fluorine-passivated Si(100)-2×1 surface with a single F on every dimer atom, surface Si atom (bonded to F and 2 Si, and to C of the adsorbate; 1.4 Å below the adsorbate-free surface's top heavy atom) beside reacted hexafluorobutadiene (split into C4F5 (on Si) and F (on Si)), coverage 0.85 × 10¹⁴ cm⁻² / r2SCAN+rVV10 (remark: other products may be lower) / bond length Si-F 1.62 Å / shortest bond length Si-Si 2.36 Å / longest bond length Si-Si 2.37 Å / bond length Si-C (to the adsorbate) 1.86 Å